Simulation summary

crystal, symmetry, functional, elastic-constant Debye temperature T_D [K]
MgScGaO4, "Imma, #74", GGA-PBEsol, 606.1